With DFT-r2SCAN, we obtain for Nb3Cr3N [Fd-3m] a 4d-projected local density of states at the Fermi level per eV per niobium atom of 0.61, a 3d-projected local density of states at the Fermi level per eV per chromium atom of 0.87 and a 2p-projected local density of states at the Fermi level per eV per nitrogen atom of 0.060.
Calculations on Li2PdPb2 [Fddd] with DFT-r2SCAN yield a 4d-projected local density of states at the Fermi level per eV per palladium atom of 0.25, a 6s-projected local density of states at the Fermi level per eV per lead atom of 0.051 and a 6p-projected local density of states at the Fermi level per eV per lead atom of 0.64.
With DFT-r2SCAN, we obtain for SrMg3 [R-3m] a 4d-projected local density of states at the Fermi level per eV per strontium atom of 1.08.
With DFT-r2SCAN, we obtain for La2Pd9Ag [P4/mmm] a 5d-projected local density of states at the Fermi level per eV per lanthanum atom of 0.45, a 4f-projected local density of states at the Fermi level per eV per lanthanum atom of 0.026, a 4d-projected local density of states at the Fermi level per eV per palladium atom of 0.56 and a 4d-projected local density of states at the Fermi level per eV per silver atom of 0.17.
Calculations on Mg2Rh5B3 [P4/mbm] with DFT-r2SCAN yield a 4d-projected local density of states at the Fermi level per eV per rhodium atom of 0.32 and a 2p-projected local density of states at the Fermi level per eV per boron atom of 0.18.
Calculations on Rb4Pu3ZrS8 [R-3m] with r2SCAN+rVV10 yield a 6d-projected local density of states at the Fermi level per eV per plutonium atom of 0.31, a 5f-projected local density of states at the Fermi level per eV per plutonium atom of 1.98, a 4d-projected local density of states at the Fermi level per eV per zirconium atom of 0.98 and a 3p-projected local density of states at the Fermi level per eV per sulfur atom of 0.045.
With DFT-r2SCAN, we obtain for CaMnGe2 [P21/m] a 3d-projected local density of states at the Fermi level per eV per calcium atom of 0.25, a 3d-projected local density of states at the Fermi level per eV per manganese atom of 0.72, a 4s-projected local density of states at the Fermi level per eV per germanium atom of 0.026 and a 4p-projected local density of states at the Fermi level per eV per germanium atom of 0.23.
Calculations on Th6Mn23-type Lu6Fe23 [Fm-3m] with DFT-r2SCAN yield a 5d-projected local density of states at the Fermi level per eV per lutetium atom of 0.35, a 4f-projected local density of states at the Fermi level per eV per lutetium atom of 0.003 and a 3d-projected local density of states at the Fermi level per eV per iron atom of 0.21.